Calculated properties

HfTiTaN3 (space group P-3m1), +1.5% biaxial strain in the (0001) plane by r²SCAN => density of states within about 0.4 eV of the Fermi level 0.374 states/eV per atom
GeSi11 (space group Pmm2), +3% uniaxial strain along [010] by MACE-MPA-0 (machine-learned potential) => volume 21.0 Å³ per atom